Computed values

| Formula | Symmetry | Case | Method | Principal ¹⁷O hyperfine value (smallest in size) [MHz] | Principal ¹⁷O hyperfine value (middle in size) [MHz] | Principal ¹⁷O hyperfine value (largest in size) [MHz] | Core-polarization part of the isotropic ¹⁷O hyperfine coupling [MHz] |
|---|---|---|---|---|---|---|---|
| wurtzite ZnO | P63mc | Ag on Zn's site next to Al on Zn's site, charge +1, spin 1/2, about C1 symmetry, nucleus: O with 3 Zn at 1.94 to 1.99 Å and 1 Ag at 2.13 Å, 2.13 Å from the atom with the most spin | DFT-HSE06 | 3.17 | 3.59 | -47.2 | 14.1 |